At the RPBE//rev-vdW-DF2 level, the NiAl(100) surface reaction of H2O* with O* to yield 2 OH* (terminating layer Al) (remark: no saddle, as the path falls straight to the products) shows a peak energy of the proposed reaction pathway with respect to the separately adsorbed reactants of 0.05 eV.
At the r²SCAN+rVV10//rev-vdW-DF2 level, the surface reaction RhCl(CO)2(ads) + Al(ads) → Rh(CO)2(ads) + AlCl(ads) on Rh(111) bearing 11.9 preadsorbed Al per nm² (surface cell area 1.01 nm²) (remark: the same calculation in rev-vdW-DF2 missed its lab check on clean surfaces' barriers; a bond is so stretched that an adsorbate may be little more than its pieces; an adsorbed state may be short-lived; it may split as it lands; the surface itself rearranges; the layer rearranges into a higher form than its reference, and a lower one may exist; the search may have missed a lower arrangement of the layer; the barrier may be too low, as DFT didn't follow the whole path; no saddle, as the path falls straight to the products; the slab's lower magnetic state isn't used; the top lies below the separated reactants or products) shows a peak energy of the proposed reaction pathway with respect to the separately adsorbed reactants of -0.12 eV.